DFT results

GeHf2N4 (I-42d, #122), uniaxial strain ∥ [001]: +2.4% / PBEsol (remark: without LO-TO splitting) / highest-frequency Γ mode without LO–TO splitting 769 cm^-1
W2VB4 (Immm) / HSE06 / bulk modulus K 348 GPa